First-principles data

Formula; System; Theory; Remark; Result
gas-phase electron-impact dissociative ionization Rh(O)H2 + e⁻ → H⁺ + Rh(O)H + 2e⁻; -; B2GP-PLYP-D3(BJ)//ωB97X-D3(BJ); not checked against measurements; thermodynamic energy threshold E_thr at 0 K 15.70 eV
beta-Si3N4; defect pair of the oxygen interstitial and a carbon-on-silicon substitution, charge -1, spin 1/2, about C1 symmetry, nucleus: N with 3 Si at 1.73 to 1.75 Å, 2.75 Å from the atom with the most spin; DD-PBE0 on HSE06 geometries; this charge is never the stable one; "isotropic hyperfine parameter A_iso of ¹⁴N 3.55 MHz; axial part b of the ¹⁴N hyperfine interaction (A∥ = a_iso + 2b) 1.69 MHz; ¹⁴N quadrupole coupling constant e²qQ/h -2.32 MHz; spin-up minus spin-down electron count in the atom's Voronoi cell 0.027 electrons"